{"formula": "bond-breaking step CH3CH2OH* → CH3CH2O* + hydrogen adatom on molybdenum (110) with a preadsorbed C6H6 density of 1.7 nm⁻²", "case": "cell cross-section 1.75 nm^2", "xc": "RPBE//rev-vdW-DF2", "remark": "any barrier to entering the layer is left out", "apparent activation energy relative to the gas-phase reactant [eV]": 0.39}
{"formula": "N-terminated ε-TaN(10-11) surface with one N atom of its top plane replaced by Hf", "case": "optimized geometry has Hf off its nominal site", "xc": "rev-vdW-DF2", "remark": "this method missed its lab check on pure metals; reference state: metastable, as a structure with a displaced host atom lies over 1 eV lower", "segregation energy relative to the equivalent site 4.8 Å below the surface (negative if this site is favored) [eV]": -7.83}
{"formula": "Zn4SeS3", "sg": "P-43m", "case": "K on Zn's site, an ordered alloy", "xc": "hybrid DFT (HSE06)", "remark": "a lower state may be missing; a charge may not be stable; the host's gap may be too narrow; not checked against measurements", "E(+1/0) - E_VBM [eV]": 0.40, "E_CBM - E(+1/0) [eV]": 2.64, "E(0/-1) - E_VBM [eV]": 0.48, "E_CBM - E(0/-1) [eV]": 2.56}
{"formula": "low-density amorphous InGaZnO4 (5.53 g/cm³)", "case": "O atom (neighbours Ga at 1.89 Å (which has 4 O), Zn at 1.93 Å (4 O), Zn at 1.96 Å (4 O); 2.8 Å from the defect) at an O vacancy holding one H (charge -1; as H on metal; the missing O was bonded to 1 Ga and 2 Zn; nearest metals Zn at 1.2 Å, Zn at 1.8 Å, Ga at 1.9 Å, Zn at 3.3 Å and Ga at 3.8 Å)", "xc": "HSE06 on r2SCAN geometries", "remark": "such values missed their lab check; a learned potential made the glass; it may ionize in a larger cell; metals trap two of the electrons, and in HSE06 such forms are almost never as stable as charge +1", "¹⁷O NMR quadrupolar coupling parameter C_Q [MHz]": 3.51, "asymmetry ηQ of the quadrupole coupling tensor": 0.70}
{"formula": "clean (110) surface of InP", "case": "reaction H2Se(g) → SeH* + H* (dissociative adsorption; SeH goes to the In atom and H to the P atom) at two bonded surface atoms (bare In and bare P), periodic surface cell, 1.47 nm²", "xc": "RPBE//r2SCAN+rVV10", "remark": "r2SCAN+rVV10 missed its lab check on barriers", "ΔE‡ (from the adsorbed state) [eV]": 0.58, "TS energy vs. separated reactants [eV]": 0.24, "Ea,rev [eV]": 1.05}
{"formula": "CaO", "sg": "Fm-3m", "case": "under uniaxial tension along [111], all other stress components relaxed", "xc": "DFT (r2SCAN)", "volumetric strain at a tensile strain of 1% [%]": 0.6, "volumetric strain at a tensile strain of 2.5% [%]": 1.4, "volumetric strain at a tensile strain of 5% [%]": 3.0, "volumetric strain at a tensile strain of 7.5% [%]": 4.7, "volumetric strain at a tensile strain of 10% [%]": 6.6, "volumetric strain at a tensile strain of 12.5% [%]": 8.7}
{"formula": "sandwich of m-phase HfO2(010) between molybdenum (110) slabs (oxygen content raised by 5.6 atoms per nm²)", "case": "O atom (bonded to 3 Hf at 2.06 to 2.17 Å and 1 Mg at 2.28 Å; bonded to the added Mg; 4.4 Å into the monoclinic HfO2(010) from the electrode's outer plane) at Mg on Hf's site (3.2 Å into the monoclinic HfO2(010) from the electrode's outer plane) in a stack", "xc": "LAK ΔSCF on r2SCAN geometries", "remark": "atoms' shifts narrowly missed their lab check; one small model of the interface", "ΔEB(O 1s) relative to the same atom in the defect-free system [eV]": -0.66}
{"formula": "inward O diffusion at Ru(0001)", "case": "most weakly bound atom of a 10.5 atoms/nm² O adlayer (6 per cell), the rest remaining adsorbed, from its most stable subsurface site within 2.15 Å of the surface to its most stable site at a depth of 2.15–4.3 Å", "xc": "rev-vdW-DF2", "remark": "not checked against measurements", "overall activation energy (no ZPE) [eV]": 2.10, "ΔE_ZPE (transition state minus initial state) [eV]": -0.03, "frequency prefactor evaluated at 300 °C [s⁻¹]": 8.5e+12}